Task: estimate the LAK with a full core hole on r2SCAN geometries result for an O atom (neighbours Ga at 1.85 Å (which has 4 O), Ga at 1.92 Å (5 O), In at 2.06 Å (4 O)) in In-Ga-Zn oxide (amorphous, 1:2:1 metal atomic ratio) (defect-free quenched configuration #6, spectral broadening 1 eV, measured ZnO peak used as the energy calibration standard) (remark: such values missed their lab check; a learned potential made the glass).
Answer: photon energy at which the O K-edge absorption cross section first reaches 0.25 Mb 532.60 eV, O K-edge XAS centroid (528–548 eV) 538.77 eV, O K-edge XANES peak energy (peak 1 of 3) 534.6 eV, O K-edge NEXAFS peak energy (2nd peak out of 3) 536.7 eV and energy position of peak 3 of 3 in the O K-edge absorption spectrum 540.7 eV

Task: estimate the r2SCAN+rVV10 result for a freestanding (101)-oriented Hf0.5Zr0.5O2 thin film 8 cation layers thick, cut from the ferroelectric orthorhombic Pca2_1 phase ([001] polar axis, Hf and Zr on alternating atomic planes, HF adsorbed on both surfaces at 3 per 37 Å² each) (remark: not checked against measurements; it may have no barrier to the lower form; only metastable).
Answer: separation of cation layers 1 and 2 (layer 1 at the face with positive polarization charge) 1.732 Å, separation of cation layers 2 and 3 (layer 1 at the face with positive polarization charge) 1.857 Å, separation of cation layers 3 and 4 (layer 1 at the face with positive polarization charge) 1.847 Å, separation of cation layers 4 and 5 (layer 1 at the face with positive polarization charge) 1.832 Å, separation of cation layers 5 and 6 (layer 1 at the face with positive polarization charge) 1.843 Å and separation of cation layers 6 and 7 (layer 1 at the face with positive polarization charge) 1.830 Å

Task: estimate the r2SCAN ΔSCF on r2SCAN+rVV10 geometries result for a Cl atom (bonded to Ta; Cl-Ta 2.31 Å; one of 3 alike) of intact adsorbed TaCl5 on adsorbate-free (100) surface of Si0.5Ge0.5 with p(2×2)-ordered tilted dimers (0.82 nm⁻² coverage) (remark: not checked against measurements; one random arrangement of the alloy; partly dissociated, with a bond stretched by over 18%).
Answer: ΔEIS(Cl 2p3/2) relative to Cl bonded to Ta in gaseous TaCl5, averaged over 5 such Cl atoms -0.04 eV

Task: estimate the r2SCAN+rVV10 result for the band of the O-H stretch of hydrogen-bonded OH bonded to Hf and Si (one mode per cell) at the reacting site before the step O-HfCl3* + H2O2 → O-HfCl2(OOH)* + HCl (earlier: HfCl4 binds at O-H and loses Cl as HCl) on α-cristobalite SiO2(101) with 4.9 single silanols per nm² (1.6 nm² cell) (remark: such values missed their lab check in r2SCAN+rVV10).
Answer: ν̃_harm 3537 cm^-1 and harmonic vibrational frequency upon H-to-D isotopic substitution 2576 cm^-1

Task: estimate the G0W0@ωB97X-D3(BJ)//ωB97X-D3(BJ) result for gaseous RhCp(C2H4)2 (name: (cyclopentadienyl)bis(ethylene)rhodium) (remark: not checked against measurements).
Answer: IE of occupied level 13, numbered from the top with degenerate levels merged 13.9 eV, IE of occupied level 14, numbered from the top with degenerate levels merged 14.3 eV, IE of occupied level 15, numbered from the top with degenerate levels merged 14.3 eV, IE of occupied level 16, numbered from the top with degenerate levels merged 14.9 eV, IE of occupied level 17, numbered from the top with degenerate levels merged 16.0 eV and IE of occupied level 18, numbered from the top with degenerate levels merged 17.6 eV

Task: estimate the rev-vdW-DF2//r2SCAN+rVV10 result for the reaction Si-H* + SiH(NMe2)3 → Si-SiH(NMe2)2* + HNMe2 (ligand exchange on a hydrogen-ended surface) on Si(111), with one H on each top Si atom (1.15 nm² cell) (remark: not checked against measurements).
Answer: initial-state adsorption energy ΔE_ads (negative if energetically favourable) -0.54 eV, energy of the separated products relative to the separated reactants 0.17 eV, ΔE_rxn from separated reactants to products still adsorbed on the surface -0.25 eV and E_des of the gas-phase product 0.42 eV

Task: estimate the r2SCAN-D4//ωB97X-D3(BJ) result for the reactant complex of the gas-phase protolysis Cu(dmap)2 + (CH3)2NNH2 → Cu(CH3N(CH3)NH)(dmap) + Hdmap (doublet; Hdmap: 1-dimethylamino-2-propanol, dmap: 1-dimethylamino-2-propoxide) (remark: not checked against measurements).
Answer: enthalpy change from the free reactants at 298 K -46.2 kJ mol⁻¹

Task: estimate the HISS result for a normal near-interface Si-O bond in the o-Hf0.5Zr0.5O2(100) on a-SiO2 system (0.6 Å into the amorphous SiO2 from interface 1, total charge 0, reaction: Si-O + HCl → Si-Cl + H-O) (remark: one path at one site in one model; not checked against measurements).
Answer: initial-state energy on the reaction path, measured from the bare neutral site and isolated HCl -0.07 eV, saddle-point energy relative to the neutral site and HCl at infinite separation 3.05 eV and energy change from the isolated neutral site and gaseous HCl to the final state 0.88 eV

Q: What does rev-vdW-DF2 give for the reaction Zr(CH3)2(Cp)* → Zr(CH3)2* + (Cp)* on Al-terminated D023-ZrAl3(110) (remark: a much lower path may exist; DFT didn't follow the whole path)?
A: The transition-state Zr–C bond length for the bond being broken is 3.51 Å, the magnitude of the imaginary frequency at the transition state in the rigid-slab approximation is 21 cm^-1, the q_Bader(ads) at the TS is -0.71 e and the ZPE(TS) − ZPE(reactant state) is -0.12 eV.

Q: What does r2SCAN ΔSCF give for a defect pair of the oxygen vacancy and niobium incorporated on the hafnium sublattice (V_O–Nb_Hf) in baddeleyite-type hafnium oxide (charge +1, on the O site with 4 Hf at 2.14 to 2.25 Å, atom: Nb with 6 O at 1.93 to 2.25 Å, part of the defect) (remark: such values missed their lab check, which had only other elements)?
A: The Nb 3d core-level binding energy shift relative to substitutional Nb on the Hf site in charge state +1 is -1.53 eV, the initial-state contribution to the Nb 3d core-level shift relative to substitutional Nb on the Hf site in charge state +1 is -1.05 eV and the final-state screening term in ΔEB(Nb 3d) relative to Nb_Hf(q = +1) is -0.48 eV.

Q: What does harmonic transition-state theory on rev-vdW-DF2 give for the reaction Cu(hfac)2* → Cu(hfac)* + hfac* on Al-terminated θ-CuAl2(001) precovered with 21.9 Cu per nm² (1.83 nm² cell, hfac: hexafluoroacetylacetonate) (remark: this method missed its lab check on clean surfaces' barriers; the surface itself rearranges; the layer rearranges into a lower form than its reference; it may split as it lands; counts from the reactant's rearranged layer; the layer is metastable; only an estimate, as no saddle converged; may be too fast, as any rise to the separated fragments isn't counted)?
A: The log10 of the forward rate constant in s⁻¹ at 200 °C is 7.5, the log10 of the forward rate constant in s⁻¹ at 300 °C is 8.4 and the log10 of the forward rate constant in s⁻¹ at 400 °C is 8.9.

Q: What does HISS give for an H-decorated N dangling bond with two Si neighbours near the interface of Si3N4 on the polar surfaces of Al0.25Ga0.75N (Al0.25Ga0.75N(0001) metal face/a-Si3N4 interface 1, 5.4 Å into the Si3N4) (remark: one site in one model; shallow levels aren't counted; a lower structure may be missing; a form with H as a separate proton is probably lower; a stable charge may be missing)?
A: The charge state stable throughout the band gap of Al0.25Ga0.75N is 0.00 e.

Task: estimate the LC-ωPBE-D3(BJ)/SMD//B3LYP-D4 with no outer waters result for the aqueous conversion of [Mg(NO3)(OH)(H2O)4] (octahedral, singlet, ligand bound by 1 O) to [Mg(NO3)(OH)(H2O)3] (octahedral, singlet, ligand bound by 2 O) (balanced by liquid water; ligand, in any protonation state: nitrate) (remark: not checked against measurements).
Answer: standard Gibbs free energy change at 25 °C -7.5 kJ mol⁻¹

Task: estimate the r2SCAN with semicore states result for a Zn atom (bonded to 5 O at 1.95 to 2.32 Å) in amorphous InZnO_x (In/Zn = 2/1) (quenched sample no. 7, free of defects) (remark: such values missed their lab check; a learned potential made the glass).
Answer: ⁶⁷Zn quadrupole coupling C_Q (eQV_zz/h) -9.6 MHz

Task: estimate the DFT-HSE06 result for substitutional nitrogen (N_O) near the interface in an amorphous Al2O3-on-InGaZnO4 stack, both layers amorphous (site with 1 Al, 1 Ga and 1 In neighbors in amorphous InGaZnO4, 0.6 Å away from interface 2) (remark: one site in one model).
Answer: M_tot (spin) for charge state +3 2 μB, shortest interatomic distance from the N atom to a bonded neighbour, O, charge state +3 1.231 Å, Q(N) from IAO analysis, charge state +3 -0.10 e and Hirshfeld spin moment of the N atom carrying the most spin, charge state +3 0.97 μB

Task: estimate the DD-RSH-CAM result for lanthanum incorporated on the aluminum sublattice (La_Al) in Ga7AlAs8 (space group F-43m) (alloy with an ordered atomic arrangement).
Answer: shortest La–As bond length, q = 0 2.78 Å and La displacement from the ideal lattice site, charge state 0 1.11 Å

Task: estimate the rev-vdW-DF2//r2SCAN+rVV10 result for the reaction OH(surface) + 1/2 F2(g) → F(surface) + 1/2 O2(g) + 1/2 H2(g) on hydroxylated (111) surface of MgO bearing 13.1 bridging OH groups per nm², following replacement of 13.1 of these groups per nm² with fluorine (0.92 nm² slab cell) (remark: not checked against measurements).
Answer: average reaction energy from zero to this coverage -0.94 eV

Task: estimate the r2SCAN+rVV10 result for antipolar orthorhombic Pbca Hf0.5Zr0.5O2 with a europium cation fraction of 18.8% and a compensating oxygen-vacancy concentration of 4.69% of O sites (zero stress, one Hf13Zr13Eu6O61 special quasirandom structure (SQS)) (remark: the antipolar phase is strongly distorted; a more distorted form of the stress-free antipolar phase is lower).
Answer: volume/cation 34.59 Å3

Task: estimate the HISS result for a defect pair of the nitrogen vacancy and aluminum incorporated on the gallium sublattice (V_N–Al_Ga) in wurtzite gallium nitride (μ_tot(q = +2) = 1 μB, μ_tot(q = +1) = 0 μB) (remark: one charge is never the lowest (negative U); the pair isn't bound at some charges; such barriers missed their lab check, and real ones can be far lower).
Answer: classical thermal barrier for electron capture from the 1D configuration-coordinate model, starting charge state +2 1.17 eV, Marcus barrier for electron capture in charge state +2 1.12 eV, classical hole trapping barrier from configuration-coordinate potential energy curves, defect charge +1 before capture 0.00 eV and nonradiative hole capture barrier in the Marcus approximation, charge state +1 before capture 0.00 eV

Q: What does optB88-vdW//rev-vdW-DF2 give for the reaction Ir(MeCp)(chd)* → Ir(cyclo[CH2CHCHCHCHCH])(MeCp)* + H* on Ir(211) precovered with 7.7 CO per nm² (1.82 nm² cell, chd: 1,3-cyclohexadiene) (remark: the same calculation in rev-vdW-DF2 missed its lab check on clean surfaces' barriers; any barrier to entering the layer is left out)?
A: The transition-state level on the energy profile, with the gas-phase reactant as zero is -1.53 eV.

Q: What does RPBE give for a near-interface Ge dangling bond backed by three Ge, GeO2 on Ge(001) (0.9 Å into the Ge from interface 1, total charge 0, reaction: among the atoms of Ge• + NH3, a step that breaks Ge-Ge and N-H and forms Ge-H and Ge-N) (remark: one path at one site in one model; a more direct path may be much lower; may include a change elsewhere in the stack; more than one step, with one saddle converged; not checked against measurements)?
A: The saddle-point energy relative to the neutral dangling bond and NH3 at infinite separation is 2.73 eV.

Q: What does DFT-PBEsol give for adsorbed Pt cluster of size n = 6 on Rh(111) (lowest-energy isomer identified, without surface reaction) (remark: the same calculation in r2SCAN+rVV10 missed its lab check; a larger cell may hold a lower, longer shape; the program warned about an electronic state)?
A: The mean adsorption energy per atom relative to free atoms (positive = exothermic) is 5.96 eV.

Task: estimate the HSE06 on r2SCAN geometries result for an H atom (neighbours Ga at 1.56 Å (which has 3 O); nearest O at 2.35 and 2.43 Å) at an O vacancy holding one H (charge -1; as H on metal; the missing O was bonded to 1 In and 2 Ga; nearest metals Ga at 1.7 Å, In at 1.8 Å, Ga at 2.2 Å, Ga at 3.2 Å and Ga at 3.3 Å) in amorphous InGaO_x (In/Ga = 1/5) (remark: such values missed their lab check, which had only other elements; a learned potential made the glass; metals trap two of the electrons, and in HSE06 such forms are almost never as stable as charge +1).
Answer: ²H quadrupole coupling C_Q (eQV_zz/h) 0.072 MHz and EFG asymmetry parameter η 0.12

Task: estimate the DFT-r2SCAN result for solute Au atoms in nickel disilicide (space group Fm-3m) (Δμi ≤ 0 and vacancy E_f ≥ 0 as the only bounds on the rich limits, no limits from other compounds) (remark: this method missed its lab check).
Answer: Q (V_Si mechanism, equilibrium, Ni-rich, from the most stable site) 1.61 eV and equilibrium activation energy for diffusion by the Si vacancy mechanism, relative to its most stable site (Si-rich limit) 1.78 eV